Q: What does r2SCAN+rVV10 with HSE06 band edges give for S on Sn's site in alpha-SnS (Pnma) (in the growth that favours it most) (remark: further charges may be stable)?
A: The formation energy at the VBM for charge state +2 is 2.25 eV, the formation energy at the VBM for charge state +1 is 2.42 eV, the formation energy at the VBM for charge state 0 is 2.20 eV, the formation energy at the VBM for charge state -1 is 2.75 eV and the formation energy at the VBM for charge state -2 is 3.23 eV.

Q: What does r2SCAN with HSE06 band edges give for O vacancy in La2Ag2O2TeSe (P4mm) (remark: further charges may be stable)?
A: The number of unpaired electrons (q = +2) is 0.00, the number of unpaired electrons (q = +1) is 1 and the number of unpaired electrons (q = 0) is 0.00.

Task: estimate the r2SCAN result for monoclinic Bi2P4O13(001) (No. 15) (top layer BiO, then 2 O).
Answer: Δz of surface O (positive away from the slab center) -0.06 angstrom and Δz of surface Bi (positive away from the slab center) -0.18 angstrom

Task: estimate the r2SCAN result for rhombohedral La6SbO12(21-31) (No. 148) (top layer O, then O and 2 O).
Answer: Δz of surface O (positive away from the slab center) -0.38 angstrom